Simulation summary

At the HSE06 level, a substitutional As at the Ge dangling-bond position (2 Ge + 1 O back bonds) near GeO2/Ge(001) (distance from interface 1 into the Ge: 0.8 Å) (remark: one site in one model) shows a total spin magnetic moment (q = 0) of 0.00 μ_B, a nearest-neighbour distance of the As atom (As–O), q = 0 of 1.758 Å and an IAO charge of the As atom, charge state 0 of 0.57 e.
At the r2SCAN on HSE06 geometries level, the As_Ge-V_Ge associate in rutile GeO2 (charge -2, spin 1/2, about C1 symmetry, nucleus: O with 2 Ge at 1.77 Å, 2.79 Å from the atom with the most spin) shows a Voronoi spin population of the atom of 0.036 electrons.
According to DD-PBE0 on HSE06 geometries, Ti_i in cubic GaAs (charge +2, spin 1, about C3v symmetry, nucleus: Ga with 4 As at 2.38 to 2.56 Å and 1 Ti at 2.66 Å, 2.66 Å from the atom with the most spin, mean of 3 alike) (remark: the isotropic part lacks core polarization) has an A_iso(⁶⁹Ga) of -16.5 MHz and a ⁶⁹Ga anisotropic hyperfine parameter b (A∥ = a + 2b) of 3.78 MHz.
At the G0W0@ωB97X-D3(BJ)//ωB97X-D3(BJ) level, gaseous IrCp(CO)(PF3) (name: carbonyl(cyclopentadienyl)(trifluorophosphine)iridium) (remark: not checked against measurements) shows a binding energy of occupied level 19 counted down from the HOMO, degenerate levels counted once of 18.5 eV, a binding energy of occupied level 20 counted down from the HOMO, degenerate levels counted once of 18.8 eV, a binding energy of occupied level 21 counted down from the HOMO, degenerate levels counted once of 18.9 eV, a binding energy of occupied level 22 counted down from the HOMO, degenerate levels counted once of 18.9 eV, a binding energy of occupied level 23 counted down from the HOMO, degenerate levels counted once of 19.0 eV and a binding energy of occupied level 24 counted down from the HOMO, degenerate levels counted once of 22.3 eV.